## ThCuAsO (P4/nmm), (100) surface, 5.9 Å film
DFT (r2SCAN) results
vacuum work function: 3.20 eV

## CsO4Br (I41/amd), (001) surface, 11.1 Å film
DFT (r2SCAN) results
ionization potential (IP): 7.66 eV

## ZrTaPtGe2 (#8)
DFT (r2SCAN) results
ΔHf: -0.60 eV per atom

## Sc10Ge4N3 (#139), neutral N vacancy (site 2 of 2), relative to the pure elements, supercell of 34 atoms
hybrid DFT (HSE06) results
remark: doubtful: it includes the strain energy of another functional's geometry
formation energy: 4.39 eV

## Rb4K4Ag4AsP3 (#8)
PET-OMAD-S+D3(BJ) (machine-learned potential) results
bulk modulus: 28 GPa

## Sn5SiN8 (R-3m)
hybrid DFT (HSE06) results
electron effective mass m*: 0.17 m_e

## CsH2PO4 (#43)
TPSS results
electron effective mass m*: 0.49 m_e

## ScAgGa(100) surface (#71), 4.5-Å-thick slab
hybrid DFT (HSE06) results
DOS near EF (about ±0.2 eV): 0.605 states/eV per atom